AgAl₃ (#129) | r2SCAN+D4 | cell volume per atom: 16 Å3/atom